CaNiN (space group P42/mmc), Cu substituting for Ni, 1 in 8 | DFT-LDA (remark: doubtful) | net spin magnetisation per cell 0.653 Bohr magnetons
scheelite-type SrMoO4 (space group I41/a), Ta substituting for Mo, 1 in 4 | MS-PBEl | net spin magnetisation per cell 1 Bohr magnetons
zincblende CdS, platinum dopant on a cadmium site, 1 in every 16 substituted | WC | net spin magnetisation per cell 2 Bohr magnetons | largest local magnetic moment (spin contribution) 0.871 Bohr magnetons
CsPS3 (space group Immm), arsenic dopant on a sulfur site (5-fold site), 1 in every 18 substituted | DFT-LDA | net spin magnetisation per cell 1 Bohr magnetons | largest local magnetic moment (spin contribution) 0.804 Bohr magnetons
elpasolite CrNaK2F6, neutral potassium vacancy, calculated in a cell of 30 atoms | r2SCAN+rVV10 | net spin magnetisation per cell 8 Bohr magnetons | largest local magnetic moment (spin contribution) 2.435 Bohr magnetons
AlInCu2SSe3 (space group P1), neutral copper on the aluminum site, calculated in a cell of 40 atoms | DFT (PBEsol) (remark: doubtful) | net spin magnetisation per cell 0.336 Bohr magnetons | largest local magnetic moment (spin contribution) 0.041 Bohr magnetons
Al2Ga3P2As3 (space group Cm), neutral arsenic vacancy (next to 3 Al and 1 Ga), calculated in a cell of 30 atoms | r2SCAN meta-GGA | net spin magnetisation per cell 1 Bohr magnetons | largest local magnetic moment (spin contribution) 0.133 Bohr magnetons
La2TeH4 (space group R-3m), phosphorus dopant on a tellurium site, 25% P-doped | r2SCAN meta-GGA | net spin magnetisation per cell 1 Bohr magnetons
SrRuP2O8 (space group C2/m), N substituting for O (site 1 of 3), 12.5% N | DFT-LDA | net spin magnetisation per cell 1 Bohr magnetons | largest local magnetic moment (spin contribution) 0.558 Bohr magnetons
TlScK2I6 (space group R3), tellurium dopant on an iodine site (site 2 of 2), 1 in every 24 substituted | r2SCAN meta-GGA | net spin magnetisation per cell 1 Bohr magnetons | largest local magnetic moment (spin contribution) 0.511 Bohr magnetons
InSr2SbO6 (space group C2/m), neutral strontium vacancy, calculated in a cell of 30 atoms | BLYP+D3(BJ) | net spin magnetisation per cell 1.999 Bohr magnetons | largest local magnetic moment (spin contribution) 0.333 Bohr magnetons
HfV2WO10 (space group P4), Si substituting for V, 1 in 4 | r2SCAN meta-GGA (remark: doubtful) | net spin magnetisation per cell 1 Bohr magnetons | largest local magnetic moment (spin contribution) 0.353 Bohr magnetons